DFT (r2SCAN) predicts that boron oxide (B2O3) (Cc) has a net spin moment of 0.00 μB per atom.

DFT (r2SCAN) predicts that Ca5Si3 (I4/mcm) has a theoretical density of 2.19 g/cc, a formation energy ΔE_cp relative to the most competing phases of -4 meV atom⁻¹, a cohesive energy per atom of 3.62 eV/atom and a Fermi-level density of states of 0.25 per eV per atom. In experiments on Ca5Si3 (I4/mcm), the density is 2.22 g/cm³ (Cr5B3 type, single crystal, X-ray density).

HSEsol predicts that RbZnSb (P63/mmc) has a net spin moment of 0.00 μB per atom.

DFT (r2SCAN) predicts that K7Pb8 (R-3m) has a mean atomic volume of 41.4 Å^3/atom.